Crystal & Space group & System & Theory & Q$_{Bader}$(P), q = 0 [e] \\
\hline
rhombohedral bismuth(III) telluride & R-3m & phosphorus-for-bismuth substitution & r²SCAN+rVV10 & -0.05 \\